Simulation summary

r2SCAN gives scheelite-type YAsO4 [I41/a] a shear modulus of elasticity of 77 GPa and a Young modulus of 198 GPa. HSE06 gives the silver zinc aluminum oxide AgZn₂AlO₄ [I4̄2m, No. 121] an ω_max(Γ) in HSE06 without LO-TO splitting of 728 cm⁻¹, an integrated molar absorption coefficient of the strongest IR line at the HSE06 level of 1246 km/mol per formula unit, a ΣI_IR/V (all modes, HSE06) of 43.19 km/mol per Å³ and a relative contribution of the most intense peak to the total infrared intensity at the HSE06 level of 29 %. r2SCAN gives the (10-11) surface of Nb5PS4 [P-6m2] a surface energy of 1.53 J/m2. an independent-particle absorption spectrum (r2SCAN+rVV10, shifted to HSE06's gap) predicts that Mg₂Zn₃O₈H₈Br₄Cl₂ [P1̄, No. 2] has a calculated blueshift of the optical absorption onset from the electronic band gap of 0.38 eV and a birefringence at a wavelength of 589 nm of 1.117.